Computed values

* cubic Hf3ZrIr4As4 [P-43m, No. 215]: r2SCAN0 mixing energy relative to ZrIrAs and HfIrAs in the F-43m structure -0.727 meV per atom